PBEsol ΔSCF on r²SCAN+rVV10 geometries gives a C atom (in C4H13HfN2O; bonded to 3 H and N; C-N 1.45 Å) of the adsorbed product of the step O-Hf(C5H5)(NMe2)2* + H2O → O-Hf(NMe2)2(OH)* + CpH (earlier: HfCp(NMe2)3 binds at O-H and loses NMe2 as HNMe2) on (101) face of alpha-cristobalite SiO₂ carrying 4.9 hydroxyls per square nanometre as single silanols (coverage 0.61 per nm²) (remark: its lab check passed, but had no case like this; the product may have lower forms) an EB(C 1s) (adsorbate-free surface E_vac = 0, calibrated to one experimental line) of 291.51 eV.
r²SCAN ΔSCF predicts that the complex formed by interstitial oxygen and a chlorine-for-oxygen substitution (Oᵢ–Cl_O) in sapphire (aluminum(III) oxide) (charge -1, atom: Cl with 4 Al at 2.12 to 2.44 Å and 6 O at 2.56 to 2.72 Å, part of the defect) (remark: such values missed their lab check, which had only other elements) has a Cl 2p core-level binding energy shift relative to substitutional Cl on the O site in charge state +1 of -1.03 eV, an initial-state Cl 2p binding-energy shift with respect to the Cl_O defect with charge +1 of -1.01 eV and a final-state contribution to the Cl 2p core-level shift relative to Cl on the O site in charge state +1 of -0.02 eV.
LAK on r²SCAN geometries gives an O atom (bonded to 1 In and 2 Ga; 3.89 Å from the defect) at an O vacancy (charge +2; the missing O was bonded to 2 Ga and 1 Zn; nearest metals Zn at 2.0 Å, Ga at 2.2 Å, Ga at 2.3 Å, Ga at 2.5 Å and Ga at 3.3 Å) in a-In–Ga–Zn–O with cation ratio In:Ga:Zn = 2:1:1 (remark: such values missed their lab check; a learned potential made the glass; the sign means little, as η is near 1) a ¹⁷O quadrupole coupling C_Q (eQV_zz/h) of 4.56 MHz.
r²SCAN+rVV10 predicts that tetrakis(tert-butoxo)hafnium adsorbed on a full inhibitor layer of acetylacetone (enol) (bound by Hacac → C5H7O2* + ½ H2; 2.7 per nm²), less one molecule per cell, on pristine W(110) (1.48 nm² cell) has a nearest-neighbor distance from the molecule's H to surface W of 2.89 Å, a z(Hf, precursor) − z(top heavy atom, undisturbed layer) of 3.4 Å and a Q_Bader(adsorbate) of -0.05 e.